Calculated properties

compound & symmetry & system & theory & remark & result \\
\hline
orthorhombic SiAs2 & Pbam & interstitial Ni & the study of a defect in DD-RSH-CAM (with r2SCAN+rVV10's lattice and size correction) & - & deepest defect level from the nearest band edge (DD-RSH-CAM) 0.33 eV \\
yttrium aluminum garnet (Y₃Al₅O₁₂) & - & Alᵢ defect & the study of a defect in DD-RSH-CAM (with r2SCAN's lattice and size correction) & - & deepest defect level from the nearest band edge (DD-RSH-CAM) 1.65 eV \\
zincblende GaAs & - & Alᵢ defect & the study of a defect in DD-RSH-CAM (with r2SCAN's lattice and size correction) & - & deepest defect level from the nearest band edge (DD-RSH-CAM) 0.68 eV \\
zincblende GaN & F-43m & Niᵢ defect & the study of a defect in DD-RSH-CAM (with r2SCAN's lattice and size correction) & - & deepest defect level from the nearest band edge (DD-RSH-CAM) 1.23 eV \\
Ga₈As₇P & F-43m & Gaᵢ defect & the study of a defect in DD-RSH-CAM (in r2SCAN's lattice) & - & deepest defect level from the nearest band edge (DD-RSH-CAM) 0.07 eV \\
Hg₂CdZnS₄ & I-42m & vanadium at an interstitial site & the study of a defect in DD-RSH-CAM (with r2SCAN's lattice and size correction) & - & deepest defect level from the nearest band edge (DD-RSH-CAM) 0.87 eV \\
CsDy₅S₈ & C2/m & Va_S defect & the study of a defect in DD-RSH-CAM (with r2SCAN+rVV10's lattice and size correction) & 4f levels left out & deepest defect level from the nearest band edge (DD-RSH-CAM) 1.01 eV; anion vacancy donor level below the conduction band minimum (DD-RSH-CAM) 0.27 eV \\
In₇AlAs₈ & F-43m & Alᵢ defect & the study of a defect in DD-RSH-CAM (with r2SCAN+rVV10's lattice and size correction) & - & deepest defect level from the nearest band edge (DD-RSH-CAM) 0.18 eV \\
Ba₃SrNb₂O₉ & P6₃/m & Va_O defect & the study of a defect in DD-RSH-CAM (with r2SCAN's lattice and size correction) & - & deepest defect level from the nearest band edge (DD-RSH-CAM) 2.45 eV; anion vacancy donor level below the conduction band minimum (DD-RSH-CAM) 2.34 eV \\
BaZr(AsO₄)₂ & C2/m & Va_O defect & the study of a defect in DD-RSH-CAM (on r2SCAN+rVV10's structures) & - & deepest defect level from the nearest band edge (DD-RSH-CAM) 3.92 eV; anion vacancy donor level below the conduction band minimum (DD-RSH-CAM) 4.18 eV \\
rutile SnO2 & P42/mnm & interstitial Fe & the study of a defect in DD-RSH-CAM (with r2SCAN's lattice and size correction) & - & deepest defect level from the nearest band edge (DD-RSH-CAM) 1.37 eV \\
Mg3ZnO4 & Cm & interstitial Al & the study of a defect in DD-RSH-CAM (with r2SCAN's lattice and size correction) & - & deepest defect level from the nearest band edge (DD-RSH-CAM) 2.42 eV \\
wurtzite CdS & P6₃mc & Coᵢ defect & the study of a defect in DD-RSH-CAM (with r2SCAN+rVV10's lattice and size correction) & - & deepest defect level from the nearest band edge (DD-RSH-CAM) 0.42 eV \\
AcSeBr & P2₁/c & Va_Se defect & the study of a defect in DD-RSH-CAM (with r2SCAN+rVV10's lattice and size correction) & - & deepest defect level from the nearest band edge (DD-RSH-CAM) 1.99 eV; anion vacancy donor level below the conduction band minimum (DD-RSH-CAM) 1.36 eV \\